formula, space group, functional, electron band mass [mₑ]
Pb2Zn3S2Te3, R3m, r2SCAN+rVV10, 0.52
Ba3PCl3, Pm-3m, BEEF-vdW, 0.48